DFT results

formula	space group	functional	result	lab value
ordered Hf0.25Zr0.5Ti0.25O2	C222	DFT-PBEsol	crystallographic density Dx 5.552 g/cm^3; average nearest-neighbor distance 2.005 angstrom; unit-cell parameter a 5.557 angstrom; lattice constant b 10.39 angstrom; c 5.563 angstrom; average distance from Ti to its 6 nearest neighbors 1.978 angstrom	-
ordered Mo0.5W0.5O3	Amm2	DFT-PBEsol	crystallographic density Dx 5.578 g/cm^3; average nearest-neighbor distance 1.789 angstrom; unit-cell parameter a 7.393 angstrom; lattice constant b 5.486 angstrom; c 5.517 angstrom; average distance from W to its 6 nearest neighbors 1.930 angstrom	-
Co2PdPtGe4	Pm	DFT-PBE	crystallographic density Dx 9.865 g/cm^3; average nearest-neighbor distance 2.398 angstrom; unit-cell parameter a 5.444 angstrom; lattice constant b 3.574 angstrom; c 6.141 angstrom; β (conventional cell) 90.47 degrees	-
CoAsS	P213	DFT-PBEsol	crystallographic density Dx 6.631 g/cm^3; average nearest-neighbor distance 2.266 angstrom; unit-cell parameter a 5.498 angstrom; average distance from As to its 4 nearest neighbors 2.325 angstrom	density 6330 kg/m³ (cobaltite), a = 5.57 Å (cobaltite)